First-principles data

compound, case, theory, remark, binding energy E_b of the oxygen 1s level with respect to the vacuum level of the surface without adsorbates (calibrated to one measured line) [eV], ΔBE(O 1s) vs. the substrate peak [eV]
"SiO2 (amorphous, 4.1 surface OH per nm²)", "surface O atom (bonded to Si, and to Hf of the adsorbate; 0.6 Å below the adsorbate-free surface's top heavy atom) beside the adsorbed product of the step O-H* + O-Hf(OMe)3* → (O)2Hf(OMe)2* + MeOH (earlier: Hf(OMe)4 monomer binds at O-H and loses OMe as MeOH), surface coverage 0.69 nm⁻²", HSE06 ΔSCF on r²SCAN+rVV10 geometries, "its lab check passed, but had no case like this; one small patch, and a learned potential made the glass; the surface is metastable, as it has a lower form; the product may have lower forms", 536.74, -1.43
bare amorphous Al2O3, "surface O atom (bonded to 2 Al, and to Si of the adsorbate; 0.1 Å above the adsorbate-free surface's top heavy atom) beside reacted SiH4 (split into SiH3 (on O) and H (on Al)), coverage 0.90 per nm²", PBEsol ΔSCF on r²SCAN+rVV10 geometries, "its lab check passed, but had no case like this; one small patch, and a learned potential made the glass; other products may be lower", 537.99, 1.10